P6/mmm ScB2(11-20) on P63mc GaN(11-20) by r2SCAN+rVV10 (remark: this method failed a lab check: work of separation) → interfacial work of separation 2.94 J m-2
Ge/Si0.5Ge0.5 on Si(110) by HSE06+SOC → CBM of Si0.5Ge0.5 relative to Ge -0.034 eV, VBM of Ge relative to Si0.5Ge0.5 0.554 eV, theoretical energy gap of Ge 0.173 eV, theoretical energy gap of Si0.5Ge0.5 0.693 eV
Co (0001) on Ca-terminated CaTiO3 (010) by r2SCAN+rVV10 (remark: this method failed a lab check: a work of adhesion's change between two substrates) → interfacial work of separation 1.06 J m-2, work of adhesion (limited to the metal's work of cohesion) 1.06 J m-2, wetting angle θ 126 deg
Pnma PbBr2(100) on Pnma Ca2Si(100) by r2SCAN+rVV10 → interfacial work of separation 1.15 J m-2, minimum atom–atom distance between film and substrate 2.82 Å, interfacial dipole 2.59 eV
Ti2Ga3/InAlP2 (001) interface by r2SCAN with HSE06 band edges (remark: this method failed its lab check) → Ec − EF at the interface 0.93 eV, EF − Ev at the interface 1.30 eV
Ni (111) on CaF2 (111) by r2SCAN+rVV10 with HSE06 band edges → Ec − EF at the interface 3.59 eV
CrI3 (0001)/SiO2 (001) [P4_12_12] by r2SCAN+rVV10 with HSE06 band edges → VBM of CrI3 relative to SiO2 3.92 eV, CBM of CrI3 relative to SiO2 -2.16 eV
BP (111)B/cubic GaN (111)A, lattice match 3 by r2SCAN+rVV10 with HSE06 band edges (remark: not checked against measurements) → VBM of BP relative to GaN 1.73 eV, CBM of BP relative to GaN 0.67 eV